First-principles data

In4AlPAs4 (I-4m2, no. 119)
functional: HSE
calculated largest energy gap near the Fermi level: 0.959 eV
calculated energy separation between the highest filled and lowest empty states: 0.959 eV